Calculated properties

| Formula | Case | Functional | Remark | Result |
|---|---|---|---|---|
| amorphous Al2O3 with 7.2 OH per nm² | reaction O-H* + WF6 → O-WF5* + HF at a full inhibitor layer of aniline (bound by aniline + OH* → C6H6N* + H2O; 4.5 per nm²), 1.11 nm² cell, gas at 10 Pa | transition-state theory on optB88-vdW//r2SCAN+rVV10 | not checked against measurements; a higher saddle may lie on the way; an unconfirmed saddle; one patch of a glass that a learned potential made; the slab has a lower form; with estimated vibrations | common logarithm of the net per-site reaction rate in s⁻¹ at 250 °C, competition from other reactions ignored -22.2; common logarithm of the net per-site reaction rate in s⁻¹ at 400 °C, competition from other reactions ignored -17.4; common logarithm of the net per-site reaction rate in s⁻¹ at 550 °C, competition from other reactions ignored -14.3 |
| dried a-SiO2 with strained, exposed Si sites and 1.4 free OH/nm² | SiH4 adsorbed, 1.45 nm² cell | r2SCAN+rVV10 | not checked against measurements; one patch of a glass that a learned potential made; the slab has a lower form | molecular ΔE_ads (negative for binding) -0.31 eV |